DFT results

Compound & Symmetry & System & Functional & Remark & Result \\
\hline
gas-phase reaction Si(vinyl)F3 → SiHF3 + C2H2 & - & - & PBE0-D3(BJ) & not checked against measurements & activation enthalpy at 298 K (one step) 373.6 kJ/mol; activation entropy at 298 K and 1 bar (one step) -7 J/(mol K) \\
reaction 13 Al(CH3CH(CH2)CH3)3(g) + 9/2 [Cu(Me-amd)]2(g) → Cu9Al4(s) + 9 Al(CH3CH(CH2)CH3)2(Me-amd)(g) + 21 CH3C(CH2)CH3(g) + 21/2 H2(g) & - & Me-amd: N,N'-dimethylacetamidinate & r2SCAN+rVV10//rev-vdW-DF2 & this method missed its lab check, putting depositions too far uphill & electronic reaction energy -6.65 eV; reaction free energy with each gas at 1 bar (200 °C) -25.94 eV; reaction free energy with each gas at 1 bar (300 °C) -29.35 eV; reaction free energy with each gas at 1 bar (400 °C) -32.79 eV \\
V-doped 2H-WS$_2$ (P63/mmc) with 4.17% of W sites substituted (7.7×10²⁰ cm⁻³) & - & bulk layered compound, periodic impurities in the neutral charge state, lattice vectors from r2SCAN+rVV10 before doping, SOC off & LAK on r2SCAN+rVV10 geometries & the same calculation in HSE06 missed its lab check & optical effective mass along c (undoped host with as many holes in rigid bands) 0.933 m_e; optical effective mass perpendicular to c (undoped host with as many holes in rigid bands) 0.716 m_e \\
a-SiO$_2$ with an OH site density of 4.1 sites/nm² & - & reaction O-H* + Hf(MeCp)2Me(OMe) → O-Hf(MeCp)2(OMe)* + CH4 (Hf(MeCp)2Me(OMe) = methoxo(methyl)bis(methylcyclopentadienyl)hafnium) at a full inhibitor layer of acetic acid (bound by AcOH + OH* → C2H3O2* + H2O; 3.4 per nm²), A = 1.45 nm² per cell & rev-vdW-DF2//r2SCAN+rVV10 & not checked against measurements; one patch of a glass that a learned potential made; the slab has a lower form & transition-state energy (relative to the separated reactants) 0.97 eV; activation barrier (from the adsorbed state) 1.73 eV; shift of the transition-state energy by the inhibitor (inhibited less uninhibited surface, each at its best site) 1.69 eV \\
gas-phase dissociative ionization e⁻ + VMe → V + CH3⁺ + 2 e⁻ & - & - & PBE0-D3(BJ)//ωB97X-D3(BJ) & not checked against measurements; a ground state's spin is unsure & thermochemical threshold energy at 0 K 12.62 eV \\
amorphous SiO2 on rutile SnO2(101) & - & mean line of the regular O atoms inside the rutile SnO2 in a stack & PBEsol on HSE06 geometries & one small model of the interface & standard deviation over atoms of the initial-state O 1s shift 0.21 eV \\
Zn substituting for W in free-standing monolayer 2H-WS$_2$ & - & - & HSE06 & such values missed their lab check & transition level above valence band (-1/-2) 2.39 eV; transition level below conduction band (-1/-2) -0.03 eV; transition level relative to the vacuum level (-1/-2) -3.72 eV \\
clean RuAl(110) surface & - & surface Al atom (bonded to 6 Ru and Al, and to F of the adsorbate; 0.2 Å above the adsorbate-free surface's top heavy atom; one of 2 alike) beside intact adsorbed WF6, areal coverage of 1.00 per square nanometer & r2SCAN on r2SCAN+rVV10 geometries & partly dissociated, with a bond stretched by over 18%; at best metastable, as a reacted form is lower & Bader charge of Al (ground state) 1.90 e; Bader charge of Al (with the core hole, counting its charge) 0.72 e \\
gas-phase reaction WCl4 → WCl3 + Cl & - & - & RPBE//PBE0-D3(BJ) & - & reaction enthalpy at 298 K 352.8 kJ/mol \\
EtOH adsorbed on Ru(0001), with a full layer of H in fcc hollows & - & molecular adsorbate, areal density 0.99 nm⁻² & r2SCAN+rVV10 & - & shortest nonbonded distance from adsorbate O to surface Ru 3.16 Å \\
gas-phase dissociative electron attachment e⁻ + SnMeI2 → SnMeI + I⁻ & - & - & r2SCAN-D4//ωB97X-D3(BJ) & not checked against measurements & thermochemical threshold energy at 0 K -1.39 eV \\
the gas-phase reaction BCl2(OEt) → BCl(OEt) + Cl & - & - & CCSD(T)//PBE0-D3(BJ) & not checked against measurements & bond dissociation enthalpy at 298 K 496.3 kJ/mol \\
an isolated pair of neutral Si and Cd atoms & - & lowest electronic state found, head-on collision, by centre-of-mass energy & scalar-relativistic PBE0 & not checked against measurements & distance of closest approach (at 1 eV) 1.971 Å; distance of closest approach (at 3 eV) 1.815 Å; distance of closest approach (at 10 eV) 1.563 Å; distance of closest approach (at 30 eV) 1.294 Å; distance of closest approach (at 100 eV) 1.015 Å; distance of closest approach (at 300 eV) 0.786 Å \\
gas-phase reaction Si(CH3)3(OCH3) + Si(OH)2(OSiH3)2 → Si(CH3)3(OSi(OH)(OSiH3)2) + CH3OH & - & second reactant: a molecular model of a geminal silanol; surface modeled: silica & transition-state theory with Eckart tunneling on r2SCAN-D4//ωB97X-D3(BJ) & not checked against measurements & log10 of the rate constant in cm³ molecule⁻¹ s⁻¹ (100 °C, high-pressure limit) -30.0; log10 of the rate constant in cm³ molecule⁻¹ s⁻¹ (200 °C, high-pressure limit) -27.3; log10 of the rate constant in cm³ molecule⁻¹ s⁻¹ (300 °C, high-pressure limit) -25.5; log10 of the rate constant in cm³ molecule⁻¹ s⁻¹ (400 °C, high-pressure limit) -24.2 \\
Ca-substituted polar orthorhombic HfO$_2$ with Ca on 3.12% of cation sites and 1.56% of the O sites vacant to compensate it & - & epitaxially strained to the (111) plane of the polar phase at -2% biaxial strain, in its own lowest-energy orientation, single Hf$_{31}$CaO$_{63}$ SQS & r2SCAN+rVV10 & - & volume per cation site 32.53 Å³; mean in-plane stress (positive if tensile) -8.4 GPa \\
Lu-substituted polar orthorhombic Hf$_{0.5}$Zr$_{0.5}$O$_2$ with Lu on 6.25% of cation sites and 1.56% of the O sites vacant to compensate it & - & (001) epitaxial film, +2% biaxial strain, alloy modeled by one Hf$_{15}$Zr$_{15}$Lu$_2$O$_{63}$ SQS & LDA & not checked against measurements & lattice constant a 5.305 Å; lattice constant b 5.107 Å; lattice constant c 4.970 Å \\
oxygen vacancy near the a-HfO$_2$/a-InGaZn$_4$O$_7$ interface & - & distance to interface 2 = 0.1 Å, in a-InGaZn$_4$O$_7$, nearest neighbors 2 × Hf, 1 × Zn & HSE06 & one site in one model; shallow levels aren't counted; a lower structure may be missing & stable charge across the gap of amorphous InGaZn4O7 2 e \\
NiSrSi$_3$ & I4mm, #107 & r2SCAN-relaxed structure & r2SCAN + spin-orbit coupling + Boltzmann transport with a constant mean free path & the same calculation in r2SCAN missed its lab check & ordinary weak-field Hall coefficient at 295 K (negative if electron-like) (field along a) 0.631 ×10⁻¹⁰ m³/C; ordinary weak-field Hall coefficient at 295 K (negative if electron-like) (field along c) 2.13 ×10⁻¹⁰ m³/C; ordinary weak-field Hall coefficient at 295 K (negative if electron-like) (averaged over directions) 1.13 ×10⁻¹⁰ m³/C \\
gaseous TiO & - & name: titanium monoxide & B2GP-PLYP-D3(BJ)//ωB97X-D3(BJ) & not checked against measurements & vertical ionization energy 6.79 eV; vertical electron affinity 1.05 eV; adiabatic electron affinity 1.10 eV; anion vertical detachment energy 1.09 eV \\
RhH(CO)$_4$* → RhH(CO)$_3$* + CO* on Rh(111) & - & - & r2SCAN+rVV10//rev-vdW-DF2 & the same calculation in rev-vdW-DF2 missed its lab check; a bond is so stretched that an adsorbate may be little more than its pieces; the barrier may be far too high, as the path may not begin at the reactant's lowest pose; it probably has a faster way to split; the slab's lower magnetic state isn't used & activation barrier from the adsorbed reactant 0.25 eV \\
Pca2_1 ZrO$_2$ (111) slab in vacuum (8 cation layers) & - & P ∥ c, 4 H$_2$O(ads) per face, 46 Å² cell & r2SCAN+rVV10 & not checked against measurements & mean cation Bader charge in cation layer 7 (counted from the polarization's positive face) 2.68 e; mean cation Bader charge in cation layer 8 (counted from the polarization's positive face) 2.69 e \\
Al$_2$Cu & I4/mcm, #140 & self-supporting film (orientation (101), thickness 1.12 nm), 18 atomic planes, Al termination top and bottom, bulk-truncated d$_{12}$(Al–Cu) = 0.34 Å, 300 K, I ∥ [1$\bar{1}$$\bar{1}$] & r2SCAN & not checked against measurements; partly reconstructed from the ideal cut & ballistic conductance per width 7.86 G₀/nm; ballistic conductance per cross-sectional area 0.542 ×10¹⁵ S/m²; ratio to the bulk's ballistic conductance per area 0.568; ratio to the bulk's conductivity (at the same constant relaxation time) 0.399 \\
isolated neutral Cr–La diatomic system & - & lowest-lying electronic state obtained & scalar-relativistic r2SCAN & - & highest occupied orbital energy (0.3 Å apart) -3.86 eV; highest occupied orbital energy (0.35 Å apart) -4.82 eV; highest occupied orbital energy (0.4 Å apart) -5.41 eV; highest occupied orbital energy (0.45 Å apart) -4.67 eV; highest occupied orbital energy (0.5 Å apart) -2.88 eV; highest occupied orbital energy (0.6 Å apart) -2.50 eV \\
CH$_3$NCH/Co(0001) adsorption system & - & - & r2SCAN+rVV10//rev-vdW-DF2 & the same calculation in rev-vdW-DF2 missed its lab check & formation energy (against CH4(g), NH3(g) and H2(g)) 2.16 eV \\